Computed values

| compound | case | functional | remark | areal number density of film O to electrode Fe contacts [per nm²] | d_min(O_film–Fe_electrode) [angstrom] | average O(film)–Fe(electrode) bond length [angstrom] | areal number density of film Ti to electrode Fe contacts [per nm²] | d_min(Ti_film–Fe_electrode) [angstrom] | average Ti(film)–Fe(electrode) bond length [angstrom] |
|---|---|---|---|---|---|---|---|---|---|
| a shorted capacitor of tetragonal (P4mm) PbTiO3 (001) between Fe(001) electrodes | 17 cation planes thick, ending in TiO2, bcc Fe strained to fit the film, abrupt single-domain model, at the interface that the polarization points away from | r2SCAN+rVV10 | not checked against measurements | 13.3 | 1.92 | 1.92 | 26.6 | 3.00 | 3.00 |